At the r2SCAN ΔSCF on r2SCAN+rVV10 geometries level, a surface Hf atom (bonded to 6 O, and to N of the adsorbate; 0.9 Å below the adsorbate-free surface's top heavy atom) beside the adsorbed product of the step O-H* + O-Hf(NMe2)3* → (O)2Hf(NMe2)2* + HNMe2 (earlier: Hf(NMe2)4 binds at O-H and loses NMe2 as HNMe2) on hydroxylated monoclinic HfO2(001), with 7.6 bridging OH per nm² (coverage 0.95 per nm²) (remark: its lab check passed, but had no case like this; its calibration, in a metal, may not carry over; the product may have lower forms; less sure for a transition metal in a compound) shows a core-level Hf 4f7/2 binding energy (from the vacuum level of the adsorbate-free surface, calibrated to one measured line) of 21.34 eV.